Simulation summary

Task: estimate the r²SCAN result for a substitutional phosphorus impurity at the germanium site (PGe) (site 1 of 2) in ordered Ge0.375Si0.625 (space group I-42m, #121) (1/12 substitution).
Answer: lattice constant a 5.538 Å, lattice constant c 10.85 Å, mean distance from the doped site to its 4 nearest neighbours 2.346 Å and change in volume per atom -1.061 %

Q: What does PET-OMat-S (machine-learned potential) give for ReSi5N8 (space group P1) (middle pair)?
A: The interaction energy of the pair (negative for attraction) is -0.984 eV.